Calculated properties

Cu3Ag3Sn2Sb2 (Pm); DFT-PBEsol; average bond length from Cu to its 10 closest atoms 2.876 Å